{"formula": "CF5NS2", "sg": "No. 2", "xc": "HSE06+BSE", "ground-state direct-exciton binding energy [eV]": 3.622}